| Crystal | Symmetry | System | Theory | Remark | Result |
|---|---|---|---|---|---|
| ordered InSe0.5S0.5 | P63mc, #186 | neutral selenium vacancy defect (Vac_Se) (site 1 of 2), 48-atom cell, μi = μi(pure element) | HSE06+D3(BJ) | doubtful: it includes the strain energy of another functional's geometry | defect formation energy 2.69 eV |
| F8 La1 Sr2 | Immm, #71 | (001) face, thickness t = 18.2 Å | vdW-DF3-opt2 | - | density of states within about 0.2 eV of the Fermi energy 0.706 states/eV per atom |
| ordered PtSe1.5Te0.5 | C2/m, #12 | sheet, thickness of 3 layers | r²SCAN+rVV10 | - | valence band maximum below the vacuum level 4.82 eV |
| InAlB2N4 | Pm | neutral B vacancy (site 1 of 2), 32-atom cell | r2SCAN | - | average outward relaxation of the first-neighbor shell around the defect 0.299 Å; maximum change in position of a host atom 0.482 Å |
| Se12 Ta7 | C2/m, #12 | phosphorus dopant on a selenium site (P_Se) (site 2 of 4), site fraction 1/24 | rVV10 | - | substitution energy 0.24 eV |
| Pd1 Se6 Ta2 | C2/m, #12 | niobium dopant on a tantalum site (Nb_Ta), site fraction 1/6 | r²SCAN+D3(BJ) | - | substitution energy -0.13 eV |
| Fr1 H2 Na1 | P4/nmm, #129 | (100) face, thickness t = 13.5 Å | PBEsol | - | calculated smallest direct gap 2.504 eV |
| Ge1 O12 Si3 Zn4 | P-1, #2 | - | PBEsol | - | E_form -2.03 eV/atom |
| BaAgCuAs2 | P4/nmm | - | HSE06 | - | density of states within about 0.4 eV of the Fermi energy 0.291 states/eV per atom |
| Au1 Ni1 Sr3 | C2/m, #12 | (010) face, thickness t = 8.2 Å | r²SCAN+rVV10 | - | density of states within about 0.2 eV of the Fermi energy 0.709 states/eV per atom |
| Pd4 Sb4 Zr3 | I-42m, #121 | - | PET-MAD-S 1.6 (machine-learned potential) | - | cell volume per atom 23.0 A^3/atom |
| ordered W0.625Mo0.375 | P4/mmm, #123 | - | HSE12s | doubtful | density of states within about 0.2 eV of the Fermi energy 0.391 states/eV per atom |